Calculated properties

GAM run on plutonium(III) hydride (PuH3) [P6_3/mmc], Hf_Pu center, substituted fraction x = 1/6 finished: mean density of states in a window of roughly ±0.4 eV centred on E_F = 0.947 states/eV per atom, spin polarization near the Fermi level = 99.89 %, total spin magnetic moment of the cell = 26 μ_B, maximum atom-resolved spin moment = 5.249 μ_B
DFT (r2SCAN) run on Cr4AgZnSe8 [F-43m] finished: crystallographic density D_x = 5.634 g/cm^3, average nearest-neighbour interatomic distance = 2.498 angstrom, length of lattice vector a = 10.61 angstrom, mean Se–neighbor distance (4 nearest neighbors) = 2.530 angstrom
DFT (PBEsol) run on CoGa3 [P4_2/mnm] finished: mean density of states in a window of roughly ±0.4 eV centred on E_F = 0.351 states/eV per atom
MACE-MPA-0+D3(BJ) (machine-learned potential) run on Zn4S2SeTe [Pm], P_S center (site 1 of 2), (001) biaxial strain ε = -2.4% (a {10-10} plane of the underlying hexagonal structure), substituted fraction 1/8 finished: energy of substitution = 1.43 eV